Relaxed structures from a DFT study of these cases:
- bulk wurtzite ZnO; stress-free
- bulk fcc Ni; stress-free
- a shorted capacitor of wurtzite ZnO (0001) between Ni(111) electrodes; 8 cation planes thick, fcc Ni strained to fit the film, abrupt single-domain model

They can include metastable forms, forms that only their symmetry keeps from distorting, and reference structures, such as a clean host or a free molecule. Many lattices were held, and may come from another functional. Learned potentials proposed many of the starting structures, and made any amorphous part.

A periodic stack of film and electrode (35 Ni, 32 O and 32 Zn atoms, net moment 26.4 μB), relaxed in r2SCAN+rVV10 with its third lattice vector free:
99
Lattice="6.4546 0 0 -3.2273 5.5898 0 -1.1013 -2.5938 31.1825" pbc="T T T"
Zn 3.174 -0.002 0.021
Zn -1.561 2.718 0.011
Zn 1.621 2.81 0.011
Zn 3.206 5.536 0.063
O -0.011 -0.03 2.019
O 3.21 -0.017 1.979
O -1.595 2.751 1.972
O 1.611 2.788 1.974
Zn 1.6 0.926 2.628
Zn 4.826 0.897 2.645
Zn -0.001 3.712 2.632
Zn 3.246 3.685 2.624
O 1.604 0.92 4.591
O 4.83 0.912 4.603
O -0.008 3.712 4.592
O 3.226 3.702 4.588
Zn -0.006 -0.023 5.231
Zn 3.213 -0.015 5.241
Zn -1.617 2.775 5.242
Zn 1.607 2.783 5.238
O -0.011 -0.019 7.195
O 3.215 -0.018 7.201
O -1.623 2.776 7.203
O 1.603 2.777 7.199
Zn 1.601 0.914 7.842
Zn 4.83 0.912 7.841
Zn -0.011 3.709 7.843
Zn 3.216 3.709 7.841
O 1.601 0.914 9.804
O 4.828 0.914 9.803
O -0.012 3.71 9.805
O 3.215 3.709 9.803
Zn -0.013 -0.017 10.445
Zn 3.215 -0.016 10.447
Zn -1.626 2.778 10.444
Zn 1.602 2.778 10.444
O -0.017 -0.03 12.407
O 3.214 -0.03 12.411
O -1.627 2.767 12.406
O 1.601 2.763 12.406
Zn 1.596 0.9 13.048
Zn -0.012 3.693 13.049
Zn 4.827 0.905 13.052
Zn 3.213 3.695 13.051
O -1.627 0.912 15.016
O 1.592 0.897 15.012
O -3.239 3.696 15.014
O -0.003 3.691 15.013
Zn 3.212 -0.031 15.633
Zn -0.021 -0.034 15.663
Zn -1.623 2.776 15.668
Zn 1.608 2.758 15.665
O -0.047 -0.034 17.627
O 3.217 -0.035 17.597
O 1.63 2.729 17.628
O -1.604 2.805 17.632
Zn 1.593 0.846 18.325
Zn -1.662 0.939 18.305
Zn 0.051 3.708 18.331
Zn -3.238 3.698 18.383
Ni 3.174 -0.017 20.531
Ni 5.007 -1.615 20.564
Ni 0.872 -0.803 20.571
Ni -0.959 0.777 20.645
Ni 1.32 1.601 20.641
Ni -2.814 2.368 20.573
Ni -0.529 3.163 20.646
Ni 2.25 -1.074 22.589
Ni 4.545 -0.289 22.584
Ni 0.413 0.511 22.606
Ni 2.719 1.306 22.586
Ni -1.442 2.106 22.61
Ni 0.87 2.918 22.612
Ni -3.281 3.707 22.564
Ni 3.638 -1.354 24.614
Ni -0.507 -0.565 24.591
Ni 1.801 0.245 24.609
Ni -2.36 1.038 24.611
Ni -0.049 1.84 24.608
Ni 2.261 2.638 24.611
Ni -1.895 3.438 24.607
Ni 5.047 -1.637 26.627
Ni 0.88 -0.832 26.609
Ni 3.178 -0.013 26.617
Ni -0.973 0.769 26.573
Ni 1.348 1.593 26.626
Ni -0.51 3.15 26.623
Ni -2.813 2.366 26.664
Ni -1.876 -0.291 28.539
Ni 0.403 0.518 28.51
Ni 2.264 -1.096 28.553
Ni -1.421 2.029 28.646
Ni 0.014 -1.877 28.701
Ni 2.657 1.298 28.704
Ni 0.863 2.964 28.661
O 3.724 -1.75 30.517
O -1.102 1.137 30.502
O 0.445 -1.658 30.634
O 2.189 1.086 30.633
